First-principles data

r2SCAN+rVV10 gives polar o-HfO2 with 3.12% of the cations replaced by Ca and 1.56% of the O sites left vacant as compensation (lattice-matched to the polar phase's (001) plane under +1% biaxial strain, own minimum-energy orientation, cation disorder from a single Hf31CaO63 SQS) an effective coordination of Ca atoms of 5.9, an average bond length lav of Ca of 2.299 Å, an effective coordination of Hf atoms of 6.6, an average bond length lav of Hf of 2.131 Å, an effective coordination of O atoms of 3.4 and an average bond length lav of O of 2.133 Å. DD-PBE0 on r2SCAN geometries gives gallium interstitial in amorphous SiO2 (charge +1, Fermi level at the gap centre, ⟨lowest-energy site⟩ averaged over the simulation cells) (remark: not checked against measurements; a learned potential made the glass) an E_sol (ref. free Ga atom) of -2.24 eV. r2SCAN+SOC predicts that NbIr (Pmma) (remark: not checked against measurements; the lattice has imaginary phonons at 295 K in one or more functionals) has a ballistic conductance per unit area across the (111) plane of 0.969 ×10¹⁵ S/m² and a ⟨G/A⟩ in the ballistic limit, averaged over all plane normals of 0.862 ×10¹⁵ S/m². r2SCAN meta-GGA predicts that Li on Si's site in α-quartz SiO2 (P3221) has a no. of unpaired electrons for defect charge -3 of 0.0. r2SCAN+rVV10 gives one H2 molecule in borosilicate glass with an atomic ratio B:Si = 4:15 (modeled as Si30B8O72) (TS geometry, bottleneck site of one supercell, within a ring formed by 7 Si, 3 B and 10 O atoms, centred 2.49 Å from the closest atom of the undistorted network, shortest contact H···O = 2.40 Å) (remark: the glass is a bond-switching model; one of the path's saddles is unconfirmed, so the barrier may be too low) a highest harmonic frequency of the guest (host atoms fixed) of 4410 cm^-1, a 2nd highest harmonic eigenfrequency of the guest with the glass immobilised of 570 cm^-1, a 3rd highest harmonic eigenfrequency of the guest with the glass immobilised of 440 cm^-1, a 4th highest harmonic frequency from the guest-only partial Hessian of 250 cm^-1 and a 5th highest harmonic frequency from the guest-only partial Hessian of 140 cm^-1. PBE0-D3(BJ) gives gaseous Co(CO)4 a minimum Co-C distance from the central atom to a ligand of 1.809 Å, a max. Co-C bond length (central atom to ligand) of 1.819 Å, an IAO atomic charge at the Co center of 0.67 e and an atoms-in-molecules (AIM) charge of the central Co atom of 0.63 e. r2SCAN meta-GGA gives the homoepitaxial Ir adatom on fcc Ir(331) (larger simulation cell, 180 sites, ideal bulk termination) (remark: this method missed its lab check; may include the magnetism of the slab's underside; uses lower magnetic states in which it wasn't relaxed) an Em (∥ [-110]) of 1.07 eV and a migration barrier across [-110] of 1.52 eV. scalar-relativistic r2SCAN gives an isolated pair of neutral Al and Rb atoms (lowest electronic state found, relative to the separate atoms) (remark: not checked against measurements) a two-body interaction energy at 1.1 Å separation of 73.46 eV, a two-body interaction energy at 1.2 Å separation of 51.39 eV, a two-body interaction energy at 1.3 Å separation of 35.81 eV, a two-body interaction energy at 1.4 Å separation of 24.98 eV, a two-body interaction energy at 1.5 Å separation of 17.53 eV and a two-body interaction energy at 1.6 Å separation of 12.41 eV. LAK + Boltzmann transport with a constant relaxation time gives La2InSi2 (Pbam) (r²SCAN geometry, c < a < b setting) (remark: the same calculation in r2SCAN missed its lab check on Hall coefficients for a constant mean free path; a component's sign depends on the scattering that is assumed; so anisotropic that a polycrystal's value can lie far from the mean) an ordinary Hall coefficient R0 at 295 K in a weak field parallel to a (negative for electron-like carriers) of -3.04 ×10⁻¹⁰ m³/C, an ordinary Hall effect (OHE) coefficient in a weak b-axis magnetic field at 295 K (negative for electrons) of 2.82 ×10⁻¹⁰ m³/C, an ordinary Hall resistivity per unit field ρH/B at 295 K for weak B along c (negative for electron-like conduction) of 28.9 ×10⁻¹⁰ m³/C and an ordinary ⟨RH⟩ (295 K, B → 0, orientation average) of 9.57 ×10⁻¹⁰ m³/C. r2SCAN with HSE06 band edges gives Si-site Er (Er(Si)) in zinc-blende Ge0.5Si0.5 (remark: not converged with the cell's size; a charge may not be stable; this method missed its lab check on levels) an E_ZPL (electron capture, initial charge 0) of 0.61 eV, a relaxation energy for electron capture in charge state 0 of 0.25 eV, a mean energy of the phonons coupled to electron capture by a center of charge 0 of 17 meV, a lower-bound estimate of the Huang–Rhys parameter S for electron trapping in charge state 0 of 14.6, a classical electron capture barrier for charge state 0 of 0.14 eV and a free-to-bound emission linewidth at room temperature (electron capture in charge state 0) of 0.27 eV. r2SCAN+rVV10 gives tetragonal (P42/nmc) Hf0.5Zr0.5O2 with Be on 3.12% of the cation sites and compensating vacancies on 1.56% of the O sites (clamped to the polar phase's (001) plane at -2% biaxial strain, in its own lowest orientation, one quasi-random Zr16Hf15BeO63 cell) a V/N_cation of 32.41 Å3 and a mean in-plane stress (tensile positive) of -8.2 GPa. HSE06 hybrid DFT predicts that wurtzite GaN with Ca on 25% of the cation sites and Sn on 25% of the cation sites (stress-free, one quasi-random Ga24Ca12Sn12N48 cell) (remark: not checked against measurements) has an ε⊥^S (static, E ⊥ c) of 10.88 and a clamped static relative permittivity along the c axis of 12.15. r2SCAN+rVV10 gives w-GaN (σij = 0 for all components) a mean BEC of Ga perpendicular to c of 2.63 e, a Z*33(Ga), mean, with axis 3 along c of 2.77 e, a mean BEC of N perpendicular to c of -2.63 e and a Z*33(N), mean, with axis 3 along c of -2.77 e. r2SCAN+rVV10 gives a surface Mg atom (bonded to 5 O, and to N of the adsorbate; 0.2 Å above the adsorbate-free surface's top heavy atom; one of 3 alike) beside intact adsorbed Hf(NMe2)4 on MgO(100) (clean surface) (surface coverage 0.71 nm⁻²) a shortest Mg–O bond length of 2.07 Å, a Mg-O bond length (max) of 2.25 Å and a r(Mg_surf–N_ads) of 2.34 Å. r2SCAN meta-GGA predicts that an O atom (bonded to 1 In, 1 Ga and 1 Zn; 2.68 Å from the defect) at interstitial H (charge +1; as a hydroxyl; nearest metals Ga at 2.5 Å, Ga at 2.6 Å, In at 2.9 Å, In at 3.3 Å and Zn at 3.5 Å) in amorphous In-Ga-Zn-O (In:Ga:Zn = 1:3:2) (remark: not checked against measurements; a learned potential made the glass; without the cell's charged background, about 0.2 eV higher per unit of positive charge; with the core hole its sign may differ) has an O 1s BE shift (initial state only) vs. mean O BE of the defect-free film of 0.06 eV and an initial-state O 1s core-level shift (CLS) from the same atom's binding energy in the pristine structure of 0.12 eV. HSE06 on r2SCAN geometries predicts that a Zn atom (bonded to 5 O; 3.76 Å from the defect) at an O vacancy holding one H (charge -1; as H on metal; the missing O was bonded to 2 Ga and 2 Zn; nearest metals Zn at 1.3 Å, Zn at 1.6 Å, Ga at 2.3 Å, In at 2.8 Å and Ga at 3.2 Å) in amorphous InGaZnO4 (cooled at 3 K/ps) (remark: such values missed their lab check; a learned potential made the glass; it may ionize in a larger cell; metals trap two of the electrons, and in HSE06 such forms are almost never as stable as charge +1) has a ⁶⁷Zn quadrupole coupling C_Q (eQV_zz/h) of 13.1 MHz. r2SCAN meta-GGA gives Ga on Hf's site next to interstitial H in HfZrO4 (Pc) (polar orthorhombic phase, Hf and Zr in alternate (001) planes, charge -2, C1 symmetry, local vibrational mode: the 3rd highest of 3) (remark: the structure may be metastable in r2SCAN) a fraction of the mode's kinetic energy localized on the defect's H atom of 0.91, a fraction of the mode's kinetic energy on one O atom 2.13 Å from the defect H atom of 0.04 and a fraction of the mode's kinetic energy on one O atom 2.30 Å from the defect H atom of 0.02. r2SCAN+SOC predicts that YNi2Si2 (I4/mmm) (remark: not checked against measurements) has a squared Drude plasma frequency (ħω_p)² along a of 21.0 eV² and a squared Drude plasma frequency (ħω_p)² along c of 34.5 eV². r2SCAN+rVV10 predicts that one HF molecule in hydrogenated amorphous carbon (a-C:H) with 36% H (modelled as C96H54) (at one cell's bottleneck, in a ring of 27 C atoms, centred 1.53 Å from the nearest atom of the undisturbed glass, closest contact H to H 1.69 Å, at the transition state) (remark: the glass is a bond-switching model) has an overall charge on the molecule by Bader partitioning of -0.07 e, a molecular bond length of 0.952 Å, a max. glass-atom displacement of 0.63 Å and a deformation energy of the glass of 0.44 eV. GGA-PBEsol predicts that substitutional Ga on the Mo site at the 1/2⟨111⟩ edge dislocation in Mo (molybdenum) (Im-3m) (slip vector 1/2⟨111⟩ on (110), line sense along ⟨112⟩, one defect per 7.7 Å of dislocation length) has a shortest interatomic distance to Ga in the bulk crystal of 2.74 Å and a Löwdin atomic charge on Ga (bulk) of -0.83 e. r2SCAN+rVV10 gives the etch step (*N)SiF3 + H2O(g) → *NH + SiF3(OH)(g) (H2O breaking the last Si-N back bond; once the site has reacted with 2 HF; the site also has a dative bond to *NH2) on amorphous Si3N4 with 4.3 NH2 and 4.3 NH per nm² (at the Si that starts bonded to F at 1.61, F at 1.61, F at 1.63, N at 1.73 and N at 2.15 Å, whose 1.73 Å bond breaks, 1.16 nm² cell) (remark: one patch of a glass that a learned potential made; one site of one small amorphous model; the surface is metastable, as it has a lower form) an E_HOMO (slab, before reaction, vs. vacuum) of -4.94 eV, a lowest unoccupied level of the slab relative to the vacuum level before reaction of -0.98 eV, a change Δp in the outward component of the cell's electric dipole moment from the starting surface to the activated complex of -0.10 e Å and a transition-state Hirshfeld charge of the reacting silicon atom of 0.48 e. HSE06-D3(BJ)//r2SCAN+rVV10 predicts that the reaction O-H* + Si2H6 → O-SiH2(SiH3)* + H2 on amorphous Al2O3 with 7.2 OH per nm² (1.11 nm² cell) (remark: r2SCAN+rVV10 missed its lab check on barriers; includes a surface proton's move; one patch of a glass that a learned potential made; the slab has a lower form) has an activation energy from the adsorbed state of 1.14 eV. r2SCAN+rVV10 predicts that h-BN (monolayer, free-standing), defect: CH3_N (remark: one charge is never the lowest in HSE06 (negative U); such values missed their lab check) has a (-1/-2) CTL above the VBM of 4.75 eV and a CTL (-1/-2) w.r.t. vacuum of -1.29 eV. GGA-PBEsol gives Si-site W (W(Si)) in beta-carborundum (in the q = +2 charge state) (remark: from a small supercell, whose images affect the defect strongly) a W self-force constant (same in all directions) of 38.2 eV/Å².